When Ag2ZnF5 (Cc) is calculated with r²SCAN, the Zn–F nearest-neighbor distance is 1.94 angstrom and the Ag–F nearest-neighbor distance is 2.08 angstrom. We ran HSE06 + spin-orbit coupling on CdCu2O4 (I41/a) and found that its n_i(900 K) is 8.5e+15 cm⁻³.